| Crystal | System | Method | Remark | Smallest-magnitude principal value of the ¹⁴N hyperfine tensor [MHz] | ¹⁴N A-tensor eigenvalue of intermediate magnitude [MHz] | Principal ¹⁴N hyperfine coupling constant of largest magnitude [MHz] | Core spin-polarisation contribution to the ¹⁴N Fermi contact term [MHz] |
|---|---|---|---|---|---|---|---|
| beta-trisilicon tetranitride | oxygen interstitial, charge -1, spin 1/2, about Cs symmetry, nucleus: N with 3 Si at 1.73 to 1.74 Å, 2.94 Å from the atom with the most spin, mean of 2 alike | DFT-HSE06 | this charge is never the stable one | -0.71 | -1.20 | -1.36 | -0.05 |